Compound; Space group; Case; Theory; Remark; Result
trigonal Ga2CrS4; P-3m1, trigonal; -; rVV10; -; "density of states within about 0.2 eV of the Fermi energy 0.572 states/eV per atom; spin polarization around the Fermi energy 48.99 %; largest atomic spin magnetic moment 3.128 μ_B"
orthorhombic CoNb4; Fmmm, orthorhombic; -; PBEsol; -; θD from elastic constants 318.9 K
HfNbAg; P4/nmm; -; PBEsol; -; "density of states within about 0.2 eV of the Fermi energy 0.816 states/eV per atom; VRH shear modulus G 56.72 GPa; polycrystalline Young's modulus (Hill) 150.6 GPa; elastic constant C11 209.3 GPa; elastic constant C12 109.0 GPa; elastic constant C13 117.9 GPa"
trigonal NaKAsH; P3m1, trigonal; constrained to the KNaPH lattice; LDA; doubtful; "relative permittivity εr (electronic contribution, averaged over directions) 5.623; static refractive index n(0) averaged over directions 2.371"
hexagonal GaRh3CaGe; P-6m2, hexagonal; -; PET-OMAD-S (machine-learned potential); -; compression modulus 139 GPa
tetragonal Al2GaAuCa; I4mm, tetragonal; -; PET-OMat-S (machine-learned potential); without LO-TO splitting; top zone-centre optical mode 278 cm⁻¹
monoclinic AuNaRb3ICl2; Pm, monoclinic; shear strain of +1.5% between the [100] and [010] directions; HSE06; -; "calculated minimum direct energy gap 3.838 eV; E_strain -0.005 meV per atom; shear stress τ 0.019 GPa"
TiMoTe4; Pmmn; -; HSE06; -; density of states within about 0.4 eV of the Fermi energy 0.416 states/eV per atom